formula  system  method  remark  log10(rate on TiN(100) / rate on Si3N4) at 150 °C  log10(rate on TiN(100) / rate on Si3N4) at 250 °C  log10(rate on TiN(100) / rate on Si3N4) at 350 °C
bare TiN(100) surface relative to an amorphous Si3N4 surface with NH2 and NH densities of 4.3 and 4.3 nm⁻²  initial uptake of tris(acetylacetonato)iridium with no inhibitor, precursor at 10 Pa  transition-state theory on optB88-vdW//r2SCAN+rVV10 (no better than guessing on published processes)  r2SCAN+rVV10 missed its lab check on sticking probabilities; first steps on ideal surfaces, not a film's selectivity; one patch of a glass that a learned potential made; the slab has a lower form; this approach missed its lab check on selectivity; uptake on TiN(100) may be too high  13.7  12.5  11.6